First-principles data

| Compound | Space group | Case | Method | Remark | Result | experiment |
|---|---|---|---|---|---|---|
| amorphous Si3N4 with 4.3 NH2 and 4.3 NH per nm² | - | etch step (*N)2(*NH)Si(NH2) + HF(g) + NH3(g) → (*N)2SiF(NH2)···*NH2 + NH3(g) (HF adding across the Si-N back bond (to *NH), with NH3 as the proton's relay), at the Si that starts bonded to N at 1.71, N at 1.71, N at 1.81 and N at 1.85 Å, 1.16 nm² cell | HSE06-D3(BJ)//r2SCAN+rVV10 | r2SCAN+rVV10 missed its lab check on barriers; a higher saddle may lie on the way; a lower path may exist; its edge-sharing tetrahedra may be unusually reactive; one patch of a glass that a learned potential made; one site of one small amorphous model; other bonds change too; the saddle covers only a later part of the step; the surface is metastable, as it has a lower form | activation barrier (from the adsorbed state) 0.96 eV; transition-state energy (relative to the separated reactants) -0.56 eV | - |
| W/Nb(110), single adatom at a close-packed step | - | - | r2SCAN+rVV10 | this method missed its lab check on metal adatoms; the adatom is metastable, as it's lower once it enters or rearranges the surface; the slab's magnetism may be an artefact | adsorption energy at the step's foot, from the free atom (negative if bound) -6.966 eV | - |
| Mg_Ir at the Σ3 (112)[1-10] STGB in CsCl-type IrAl | - | one impurity atom per 0.88 nm² | RPBE | not checked against measurements | segregation energy from a substitutional site in bulk IrAl (negative if bound) (most stable site) -0.81 eV | - |
| 4H-SiC | P63mc | vanadium on the Si site adjacent to a C vacancy, 4H, charge state +2, S = 1/2, hexagonal C and quasi-cubic Si sites, approximately Cs symmetry | PBEsol on HSE06 geometries | - | net spin on all the C atoms 0.04 electrons; net spin on all the Si atoms 0.12 electrons; net spin on all the V atoms 0.84 electrons | - |
| 1T-HfS2 | P-3m1 | Co on the Hf site (Co_Hf) | r2SCAN+rVV10 with HSE06 band edges | less sure for a partly filled d or f shell; a lower state may be missing; this method missed its lab check | transition level above valence band (-1/-2) 1.33 eV; transition level below conduction band (-1/-2) 0.52 eV | - |
| α-quartz SiO2 | - | S on the O site adjacent to Zr on the Si site (S_O–Zr_Si), net magnetization 1 μB (q = -1), 0 μB (q = -2) | DD-r2SCAN | it has rearranged away from the named sites; a lower electronic state was found; one vibration describes it poorly; such barriers missed their lab check, and real ones can be far lower | classical capture barrier from the configuration-coordinate curves (electron capture at charge -1) 0.54 eV; Marcus capture barrier (electron capture at charge -1) 0.13 eV | - |
| cassiterite (SnO2) | - | Pd on the Sn site (Pd_Sn), charge -1, spin 1/2, about C2h symmetry, nucleus: Sn with 6 O at 2.00 to 2.08 Å, 3.19 Å from the atom with the most spin, mean of 2 alike | DD-PBE0 on HSE06 geometries | - | net spin on the atom (in its Voronoi cell) 0.002 electrons | - |
| reaction AlH3(N(CH3)3)* → AlH3* + N(CH3)3* on Al/Rh-terminated RhAl(110) precovered with 15.8 Al per nm² | - | 1.01 nm² of surface per periodic cell | r2SCAN+rVV10//rev-vdW-DF2 | the same calculation in rev-vdW-DF2 missed its lab check on clean surfaces' barriers; the barrier may be too high, as the path starts above the reactants' lowest state; the surface itself rearranges | energy of the transition state relative to the gas-phase reactant -0.35 eV; energy of the transition state less that on the clean surface, both relative to the gas 2.28 eV | - |
| CoSi2 | Fm-3m | - | r2SCAN | - | lattice constant a 5.314 Å | a = 5.36 Å (fluorite, 298 K) |
| Si_2Ge≡Ge• dangling bond with added F, near the SiO2/relaxed Si0.75Ge0.25(001) interface | - | 0.9 Å deep in Si0.75Ge0.25, measured from interface 1 | r2SCAN | one site in one model; the site was built around H, so may be tight; a lower structure may be missing; not checked against measurements | binding energy (positive if bound) relative to a free F atom (charge 0 before and after) 5.03 eV; binding energy (positive if bound) relative to a free F atom (Fermi level at the VBM of Si0.75Ge0.25) 5.03 eV; binding energy (positive if bound) relative to a free F atom (Fermi level at mid-gap of Si0.75Ge0.25) 4.95 eV; binding energy (positive if bound) relative to a free F atom (Fermi level at the CBM of Si0.75Ge0.25) 4.62 eV | - |
| outward diffusion of C at the Mo(100) surface | - | 1.3 C atoms/nm², from its most stable site up to 2.15 Å deep to that on the surface | rev-vdW-DF2 + harmonic transition-state theory | this method missed its lab check | log10 of the rate constant in s⁻¹ (200 °C) -9.4; log10 of the rate constant in s⁻¹ (300 °C) -5.5; log10 of the rate constant in s⁻¹ (400 °C) -2.7 | - |
| GaN | - | Mg on the Ga site adjacent to Mn on the Ga site (Mg_Ga–Mn_Ga), charge 0, spin 3/2, about Cs symmetry, nucleus: Mn with 4 N at 1.81 to 1.94 Å, part of the defect and with the most spin | PBEsol on HSE06 geometries | - | net spin on the atom (in its Voronoi cell) 2.682 electrons | - |
| HCHO* → HCO* + H* on Ru(0001) at a MeCp precoverage of 1.9 nm⁻² | - | 1.59 nm² of surface per periodic cell | rev-vdW-DF2 | this method missed its lab check on clean surfaces' barriers; an adsorbed state may be short-lived | reverse activation barrier from the separately adsorbed products 0.66 eV | - |
| beta-Ga2O3 | C2/m | Zr on Ga's site next to a vacancy of Ga, on the Ga site with 4 O neighbours at a mean 1.84 Å and the Ga site with 4 O neighbours at a mean 1.84 Å, net spin 1 μB at charge +1 and 2 μB at charge 0, in a metastable form at charge +1 | HISS | it has rearranged away from the named sites; one charge is never the lowest (negative U); may be a broken-symmetry spin state; its two charges lie on unlike sites; such values missed their lab check | vertical emission energy if radiative (electron capture at charge +1) 2.93 eV | - |
| clean Cu(111) + 4.6 F/nm² | - | recoil ejection of Cu from the surface, kick along the outward normal to Cu, 9 Cu-Cu and 1 Cu-F bonds to the surface, 1.45 Å below the highest atom, 0.66 nm² cell at 0 K | RPBE on r2SCAN geometries | the same calculation in r2SCAN missed its lab check on differences between elements' cohesive energies | frozen-atom removal energy (to take neutral Cu far away with every atom frozen) 3.28 eV | - |
| gas-phase dissociation WCl5(NEt2)⁻ → WCl5⁻ + NEt2 | - | - | ωB97M-V//ωB97X-D3(BJ) | not checked against measurements; far from the other functionals | dissociation energy at 0 K 2.26 eV | - |
| an extra Li atom in amorphous Ta4N | - | relaxed from the largest voids, mean over sites | r2SCAN | a learned potential made the glass | Bader charge of Li (at the easiest hop's saddle) 0.80 e; Bader volume of Li (at the easiest hop's saddle) 2.8 Å³; magnetic moment of Li (at the easiest hop's saddle) 0 μB; distance from Li to its nearest atom (at the easiest hop's saddle) 1.97 Å | - |
| amorphous indium gallium zinc oxide with an atomic ratio of In:Ga:Zn = 1:3:6 | - | H atom (of a hydroxyl; nearest O at 1.005 and 1.66 Å; its O has Zn at 2.05 Å (which has 4 O), Zn at 2.06 Å (4 O), Zn at 2.09 Å (4 O)) at interstitial H (charge +1; as a hydroxyl; nearest metals Zn at 2.3 Å, Zn at 2.4 Å, Zn at 2.8 Å, Zn at 2.9 Å and In at 2.9 Å) | HSE06 on r2SCAN geometries | such values missed their lab check, which had only other elements; a learned potential made the glass | quadrupole coupling C_Q of ²H 0.185 MHz; field-gradient asymmetry η 0.10 | - |
| the reaction AlH(CH3)2* → AlH(CH3)* + CH3* on Al-terminated θ-CuAl2(001) precovered with 6.8 I per nm² | - | 1.46 nm² cell | RPBE//rev-vdW-DF2 | the surface itself rearranges; an adsorbed state may be short-lived | activation barrier from the adsorbed reactant 1.24 eV | - |
| NiSi | Pnma | MnP-type structure, axes b < a < c, in uniaxial strain normal to (001), lateral lattice held | r2SCAN | the structure may change to another form before the highest stress; past the first instability in r2SCAN | lowest phonon frequency (over a small supercell's wavevectors without the translations, negative if imaginary, at 21% tensile strain) -2.39 THz; lowest phonon frequency (over a small supercell's wavevectors without the translations, negative if imaginary, at 30% tensile strain) -2.10 THz | - |
| gas-phase abstraction Mo(PhEt)2 + CH3 → Mo(cyclo[C(CHCH3)CHCHCHCHCH])(PhEt) + CH4 | - | PhEt: ethylbenzene | ωB97X-D3(BJ) | - | activation entropy at 298 K and 1 bar (from separated reactants, doublet path) -133.1 J/(mol K); zero-point contribution to the activation enthalpy (from separated reactants, doublet path) -2.7 kJ/mol | - |
| amorphous indium gallium zinc oxide with an atomic ratio of In:Ga:Zn = 3:1:2 | - | Zn atom (bonded to 4 O; 3.65 Å from the defect) at interstitial H (charge -1; as H on metal; nearest metals Zn at 1.6 Å, Zn at 1.8 Å, Zn at 3.0 Å, Zn at 3.6 Å and Ga at 3.7 Å) | HSE06 on r2SCAN geometries | such values missed their lab check; a learned potential made the glass; usually not the lowest form at this charge; includes a lasting rearrangement of the glass | quadrupole coupling C_Q of ⁶⁷Zn 13.2 MHz | - |
| SiCl on Si-terminated tetragonal WSi2(112) with 12.9 preadsorbed O atoms per nm² | - | 1.24 nm² of surface per periodic cell | r2SCAN+rVV10//rev-vdW-DF2 | the same calculation in rev-vdW-DF2 missed its lab check on clean surfaces; the surface itself rearranges; the layer rearranges into a higher form than its reference, and a lower one may exist; an adsorbed state may be short-lived; may include a further rebuilding of the surface | formation energy (against SiH4(g), HCl(g) and H2(g)) -0.65 eV; change in adsorption energy from the clean surface (positive if weaker) 0.51 eV | - |
| Al2O3 on InGaZnO4 (both amorphous) | - | O atom (bonded to 1 H at 0.97 Å and 2 In at 2.15 to 2.22 Å; bonded to the added H; 6.9 Å into the amorphous InGaZnO4 from the interface) at W on Ga's site with added H (charge +4; 6.7 Å into the amorphous InGaZnO4 from the interface) in a stack | r2SCAN ΔSCF on HSE06 geometries | atoms' shifts narrowly missed their lab check; one small model of the interface; includes a wider rearrangement of the stack | core-level O 1s binding-energy shift (relative to the same atom without the defect) 2.41 eV | - |